DFT results

compound & symmetry & system & method & remark & result & experiment \\
\hline
hexagonal Sr$_3$SiO$_5$ & P6$_3$mc, #186 & - & DFT (r2SCAN) & - & magnetic moment 0.00 μB per atom & - \\
tetragonal GdAgTe$_2$ & P$\bar{4}$2$_1$m, #113 & temperature: 300, grain: 20, mass of: Ag, mass: 197.0 & Boltzmann equation in r2SCAN, with Ag's mass set to 197 & - & average phonon linewidth-to-frequency ratio at 300 K from the r2SCAN Boltzmann transport equation with the mass of one element modified 6.04 %; relative coherence contribution to the lattice thermal conductivity at 300 K (BTE, r2SCAN, one element's mass changed) 17.89 %; four-phonon contribution to the total scattering rate of heat-carrying phonons at 300 K with one element's mass modified (BTE, r2SCAN) 13.1 %; mean free path Λ$_{50}$ at which the normalized cumulative κ$_{lat}$ reaches 0.5 (r²SCAN BTE, one element's mass modified, T = 300 K) 18.7 nm & - \\
rhombohedral Zr$_3$TaN$_2$ & R$\bar{3}$m, #166 & - & DFT (r2SCAN) & - & enthalpy of formation -1.21 eV per atom & - \\
Dy3NiSn3 & C2/m & - & r2SCAN, with independent particles & - & 193 nm k value of the film 2.30; refractive index n of the film at 193 nm 1.43 & - \\
rhombohedral Sc$_5$Zr$_3$N$_8$ & R$\bar{3}$m, #166 & - & DFT (r2SCAN) & - & atomic volume 11.6 Å^3/atom & - \\
monoclinic Cu$_2$AlS$_3$ & Cc, #9 & temperature: 300 & Boltzmann equation in PET-MAD, on a structure that the potential relaxed and DFT didn't & - & average phonon thermal conductivity at 300 K from Boltzmann transport with an ML potential 10.06 W/mK; BTE-calculated κ$_{latt}$ in the direction of easiest heat flow at 300 K (ML interatomic potential) 11.19 W/mK; LTC in the most thermally resistive direction at 300 K from the phonon Boltzmann equation with MLIP force constants 8.41 W/mK; lattice thermal conductivity anisotropy ratio κ$_{max}$/κ$_{min}$ at 300 K (BTE, machine-learned potential) 1.33; MLIP-BTE average κ$_{lat}$ at 300 K with no isotope scattering 10.14 W/mK; MLIP-BTE average phonon linewidth normalized by frequency at 300 K 2.32 % & - \\
orthorhombic MnV$_2$O$_5$ & Cmcm, #63 & - & Boltzmann equation in the hybrid HSE06 & without scattering by spins & HSE06 anisotropy ratio (max/min) of the lattice thermal conductivity at 300 K 1.12; phonon thermal conductivity κ$_{ph}$ at 300 K in the direction of poorest heat conduction, calculated with HSE06 8.38 W/mK; average κ$_L$ at 300 K (HSE06, BTE) 9.02 W/mK & - \\
rhombohedral MgZr$_4$N$_5$ & R$\bar{3}$m, #166 & - & DFT (r2SCAN) & - & atomic volume 11.8 Å^3/atom & - \\
cubic Mg$_4$Al$_6$O$_{13}$ & I$\bar{4}$3m, #217 & - & r2SCAN+rVV10 & - & enthalpy of formation -3.14 eV per atom & - \\
rhombohedral Sr$_2$Au$_6$Ge$_3$ & R$\bar{3}$c, #167 & (01$\bar{1}$2) surface & DFT (r2SCAN) & - & work function Φ 4.34 eV & - \\
monoclinic In$_6$Se$_7$ & P2$_1$/m, #11 & (1 0 1) surface & r2SCAN+rVV10 & - & specific surface energy 0.42 J/m² & - \\
K3AsSe3 & P213 & (201) surface & r2SCAN+rVV10 & perhaps lowered by a distortion & specific surface energy 0.36 J/m² & - \\
triclinic Cu$_2$InAlSe$_2$S$_2$ & P1, #1 & - & hybrid DFT (HSE06) & - & calculated E$_{gap}$ 1.77 eV & - \\
orthorhombic Tm$_3$Fe$_2$Ge$_3$ & Cmcm, #63 & - & Meep, on r2SCAN & - & 365 nm extinction ratio as a wire-grid polarizer 25.4 dB; 365 nm transmittance as a wire-grid polarizer 65 % & - \\
ZnHfO3 & R-3c & - & TASK & - & excess of the minimum direct energy gap over E$_g$ (DFT, TASK functional) 0.02 eV & - \\
tetragonal Li$_4$ScPd$_3$ & P4mm, #99 & - & DFT (r2SCAN) & - & magnetic moment 0.00 μB per atom & - \\
monoclinic BaSr$_3$Zr$_4$O$_{12}$ & Pm, #6 & - & DFT (r2SCAN) & - & maximum thickness-extensional electromechanical coupling k_t² 0.1 %; maximum longitudinal piezoelectric strain coefficient 2.0 pC/N; piezoelectric coefficient e$_{33}$ along the direction of its maximum 0.37 C m⁻²; largest thin-film transverse piezoelectric coefficient e31,f 0.43 C m⁻²; g$_{33}$,max 5.8 mV m/N; maximum piezoelectric energy-harvesting FOM (e$_{31}$,f)²/(ε_0ε_r) 0.5 GPa & - \\
MgZnS2 & P-4m2 & - & G₀W₀@r2SCAN & - & p-type Fermi surface complexity factor N$_v$*K* from G0W0 2.2; minimum directional hole effective mass (G₀W₀) 1.20 mₑ; one-shot GW effective mass of holes in the heaviest direction 1.34 mₑ; assured hole Fermi-surface complexity factor N$_v$*K* at the G₀W₀ level 2.2; assured m*$_{DOS}$,h (G₀W₀) 2.12 mₑ & - \\
cubic V$_6$RhCu & Pm$\bar{3}$, #200 & (3 2 1) surface & DFT (r2SCAN) & - & specific surface energy 3.03 J/m² & - \\
cubic NaCa$_4$B$_3$N$_6$ & Im$\bar{3}$m, #229 & - & DFT (r2SCAN) & - & bulk modulus K 90 GPa & - \\
rhombohedral SmBiTe$_3$ & R3m, #160 & - & r2SCAN+D4 & - & mass per unit volume 6.90 g/cm³; energy relative to competing phases 35 meV atom⁻¹ & - \\
Fe5GeB2 & I4/mcm & - & DFT (r2SCAN) & - & largest atom-resolved magnetic moment 2.63 μB; μ$_{0M}$ 1.65 T; Fermi-level spin polarization magnitude 44 %; energy change from FM to the most stable non-FM ordering 23 meV per magnetic atom & - \\
2H-SnS2 & P-3m1 & - & G₀W₀@r2SCAN & - & onset energy of fast electron-initiated impact ionization (G0W0) 5.06 eV; calculated E$_g$ (G0W0, as used in the ionization rates) 2.45 eV; fast impact ionisation onset E$_{onset}$ for holes (G₀W₀) 3.7 eV; electron lifetime τ(E$_c$ + 15 eV) from G_0W_0 0.64 fs & band gap 2.3 eV (hexagonal) \\
Th3CoPd2 & Cmcm & no spin & DFT (r2SCAN) & - & atomic volume 23.4 Å^3/atom & - \\
Na3Sn2 & R-3m & - & DFT (r2SCAN) & - & atomic volume 28.7 Å^3/atom & - \\
monoclinic CsHg$_2$I$_5$ & P2$_1$/m, #11 & - & DD-RSH-CAM with spin-orbit coupling & - & calculated E$_{gap}$ 2.91 eV & - \\
cubic Sc$_3$TlB & Pm$\bar{3}$m, #221 & - & DFT (r2SCAN) & - & majority-minus-minority spin polarisation of the current 0.00 %; lowest plasma frequency ω$_p$ along any direction 2.89 eV; largest plasma energy ħω_p along any direction 2.89 eV; resistivity × mean free path (ρλ) 19.0 10⁻¹⁶ Ω m²; ρ$_{0λ}$ along the optimal transport axis 19.0 10⁻¹⁶ Ω m²; worst-axis ρλ product 19.0 10⁻¹⁶ Ω m² & - \\
Cs2TiO3 & Cmcm & - & hybrid DFT (HSE06) & - & calculated E$_g$^dir 5.12 eV; calculated electronic band gap E$_g$ with SOC included 5.01 eV; mass per unit volume 5.03 g/cm³; energy relative to competing phases 40 meV atom⁻¹ & - \\
Ti3ZnO & P4/mbm & (001) surface & DFT (PBEsol) & - & specific surface energy 1.83 J/m² & - \\
La3In5O12 & Ia-3d & - & hybrid DFT (HSE06) & - & calculated E$_{gap}$ 3.67 eV & - \\
TaRu3 & Pm-3m & - & DFT (r2SCAN) & - & atomic volume 14.5 Å^3/atom & - \\
orthorhombic NaGdTiO$_4$ & Pbcm, #57 & - & HSE06, on the structure from r2SCAN+U & - & electronic dielectric constant 3.87 & - \\